DFT results

[DFT (PBEsol)] Co3IrAlGa3 (Pmmm): heat of formation = -0.4 eV per atom
[r²SCAN+rVV10+SOC] CsCuSe (Cmcm) (remark: doubtful: it includes the strain energy of another functional's geometry): heat of formation = -0.8 eV per atom
[hybrid DFT (HSE06)] KLiO (Cmce): heat of formation = -1.4 eV per atom
[DFT (r2SCAN)] ordered Cs0.25K0.25Na2.5As (C2/m): heat of formation = -0.5 eV per atom